## indium gallium zinc oxide (R3m), substitutional silicon on the indium site (Si_In)
HSE06 hybrid DFT results
remark: further charges may be stable
charge-state transition level (0/+) referenced to the VBM: 3.00 eV
charge-state transition level (0/+) under the CBM: 0.03 eV

## alpha-iron sesquioxide(01-12) (R-3c), O termination above Fe
r2SCAN+U results
theoretical forbidden gap width at the crystal surface: 2.26 eV

## zinc blende boron arsenide (F-43m), titanium interstitial migration, neutral, unpaired electrons: 2
HSE06 hybrid DFT results
three-dimensional migration energy: 2.96 eV

## MnP-type iron arsenide(101) (Pnma), As termination above Fe2As
r2SCAN meta-GGA results
E_vac − EF: 4.9 eV

## VAuGa(101) (P4/nmm), Au termination above V
r2SCAN meta-GGA results
E_vac − EF: 3.9 eV

## ordered Ge0.125Si0.875(111) (P-43m), GeSi3 termination above 4 Si, from the bulk band edges
r2SCAN meta-GGA results
IP: 5.0 eV

## kesterite-type CZTSe, vacant copper site (Va_Cu), on the 2a site, fractional coordinates 0, 0, 0
r2SCAN with HSE06 band edges results
charge-state transition level (−/0) referenced to the VBM: 0.03 eV
charge-state transition level (−/0) under the CBM: 0.75 eV

## B2CS (I-42d), sulfur-on-boron antisite defect (S_B)
r2SCAN with HSE06 band edges results
number of unpaired electrons (q = +2): 1
number of unpaired electrons (q = +1): 0.00
number of unpaired electrons (q = 0): 1
number of unpaired electrons (q = -1): 0.00

## AgNiF5(100) (C2/c), F termination above F and AgNiF
r2SCAN+U results
theoretical forbidden gap width at the crystal surface: 0.76 eV

## RbOH·H2O (Cmc2_1), substitutional calcium on the rubidium site (Ca_Rb), in the growth regime where the defect forms most readily
r2SCAN with HSE06 band edges results
formation energy with the Fermi level at midgap: 0.88 eV

## Sc2FeZnC(110) (P4/mmm), half a plane of Sc termination above FeZnC
r2SCAN meta-GGA results
sphere-integrated magnetic moment of the topmost iron atoms: 1.99 μB

## Ho3Co2Ge3(100) (Cmcm), Ho3Co2Ge3 termination above Ho3Co2Ge3
r2SCAN meta-GGA results
Δz of surface Ho (positive away from the slab center): -0.05 angstrom
Δz of surface Co (positive away from the slab center): -0.08 angstrom

## Cu2O (Pn-3m), self-trapped electron
r2SCAN meta-GGA results
remark: no self-trapped carrier was found
polaron stabilization energy: 0.00 eV

## graţianite (Bi2MnS4), neutral vacant manganese site (Va_Mn), 2a site (0, 0, 0), Mn-rich conditions
r2SCAN meta-GGA results
unrelaxed defect formation energy: 3.34 eV
net moment change: 5.2 μB

## Ruddlesden–Popper Sr3Ti2O7(101) (I4/mmm), half a plane of O termination above TiO, O and Sr
r2SCAN meta-GGA results
theoretical forbidden gap width at the crystal surface: 2.35 eV

## Ca2Co12P7 (P-6), neutral vacant phosphorus site (Va_P), Wyckoff position 1e (2/3, 1/3, 0), P-rich conditions
r2SCAN meta-GGA results
E_form: 2.9 eV

## Zn5SeS4 (I-4m2), F on S's site, site 4f at 0 0.5 0.05
r2SCAN with HSE06 band edges results
charge-state transition level (−/+) referenced to the VBM: 2.31 eV
charge-state transition level (−/+) under the CBM: 0.74 eV

## aluminum nitride (P4_2/mnm), substitutional silicon on the nitrogen site (Si_N), in the growth regime where the defect forms most readily
r2SCAN with HSE06 band edges results
remark: further charges may be stable
E_f(q = +3, EF = E_VBM): -0.87 eV
E_f(q = +2, EF = E_VBM): 2.08 eV
E_f(q = +1, EF = E_VBM): 3.72 eV
E_f(q = 0, EF = E_VBM): 5.89 eV
E_f(q = -1, EF = E_VBM): 9.02 eV

## MnPd5S(101) (P4/mmm), half a plane of Pd termination above Pd and Pd
r2SCAN meta-GGA results
surface energy per unit area: 1.4 J m⁻²

## weberite-type Y3TaO7 (C222_1), yttrium-on-tantalum antisite defect (Y_Ta)
r2SCAN with HSE06 band edges results
charge-state transition level (2−/−) referenced to the VBM: 1.30 eV
charge-state transition level (2−/−) under the CBM: 3.85 eV

## MnSb2F12(011) (P-1), F termination above F and F, from the bulk band edges
r2SCAN+U+rVV10 results
IP: 9.4 eV

## Pb0.5Sc0.5S (Fm-3m), random alloy
r2SCAN+rVV10 results
remark: The cell didn't keep the structure that is given, since its atoms moved up to 1.8 Å from their sites and it was strained by 10%, so its values are those of a distorted form
mean Pb–S bond distance in the given structure: 3.39 angstrom
mean Sc–S bond distance in the given structure: 2.76 angstrom

## ordered Mg0.5Zn0.5Se0.5S0.5 (R3m), substitutional chromium on the magnesium site (Cr_Mg)
r2SCAN with HSE06 band edges results
zero-phonon line (ZPL) for electron capture at q = +1: 2.11 eV
Franck–Condon relaxation energy on electron trapping by the +1 charge state: 0.45 eV
⟨ħω⟩ (e⁻ capture, initial q = +1): 36 meV
lower bound on the electron–phonon coupling strength (Huang–Rhys S) for electron capture at defect charge +1: 12.5
classical nonradiative multiphonon (NMP) barrier for electron capture in charge state +1: 1.55 eV
PL peak position for radiative electron capture by the +1 charge state: 1.67 eV

## InSb2S4F (C2/m), (10-1) surface, ending in S over SbF
r2SCAN+rVV10 results
Δz of surface S (positive away from the slab center): 0.47 angstrom

## AuSbO3 (C2/m), Sb vacancy
r2SCAN with HSE06 band edges results
remark: further charges may be stable; The perfect crystal gains by a distortion that a defect or a carrier set off in another calculation, so it is probably unstable at 0 K, and these numbers are for the undistorted form
number of unpaired electrons (q = -1): 0.00
number of unpaired electrons (q = -2): 1

## BaBAsS4(101) (Pnma), S termination above 2 S
r2SCAN+rVV10 results
directionally averaged tensile surface stress: 0.3 N/m

## antiperovskite Sm3TlC(111), C termination above Sm3Tl and, on the other side, Sm3Tl termination above C
r2SCAN meta-GGA results
average surface formation energy: 1.35 J m⁻²
average of the principal surface stresses (mean of both faces, tension positive): 0.9 N/m

## cubic yttrium(III) oxide (Ia-3), substitutional carbon on the oxygen site (C_O)
DD-RSH-CAM results
remark: further charges may be stable
charge-state transition level (2−/−) referenced to the VBM: 5.34 eV
charge-state transition level (2−/−) under the CBM: 1.72 eV

## Gd2V2O7 (Fd-3m)
r2SCAN meta-GGA results
V local moment: 0.84 μB

## Ba3Lu4O9(01-12) (R32), O termination above Ba, from the bulk band edges
r2SCAN meta-GGA results
CBM depth below vacuum: 0.5 eV

## lithium rhodanide(011) (Pnma), S termination above Li
r2SCAN meta-GGA results
Δz of surface S (positive away from the slab center): 0.13 angstrom

## LaAg(SeO4)2 (P-1), (010) surface, ending in O over O and AgO
r2SCAN meta-GGA results
energy of occupied surface states above the valence band maximum: 0.24 eV
directionally averaged tensile surface stress: 1.0 N/m